Simulation summary

1. isolated neutral O–Ga diatomic system, lowest-energy electronic state found: scalar-relativistic r2SCAN highest occupied molecular orbital (HOMO) energy at r = 0.9 Å -3.03 eV, highest occupied molecular orbital (HOMO) energy at r = 1 Å -4.36 eV, highest occupied molecular orbital (HOMO) energy at r = 1.1 Å -5.37 eV, highest occupied molecular orbital (HOMO) energy at r = 1.2 Å -6.05 eV, highest occupied molecular orbital (HOMO) energy at r = 1.3 Å -6.50 eV, highest occupied molecular orbital (HOMO) energy at r = 1.4 Å -6.83 eV
2. isolated neutral Br–In diatomic system, lowest-energy electronic state found: scalar-relativistic r2SCAN highest occupied molecular orbital (HOMO) energy at r = 0.7 Å -2.33 eV, highest occupied molecular orbital (HOMO) energy at r = 0.8 Å -2.57 eV, highest occupied molecular orbital (HOMO) energy at r = 0.9 Å -2.90 eV, highest occupied molecular orbital (HOMO) energy at r = 1 Å -3.25 eV, highest occupied molecular orbital (HOMO) energy at r = 1.1 Å -3.56 eV, highest occupied molecular orbital (HOMO) energy at r = 1.2 Å -3.82 eV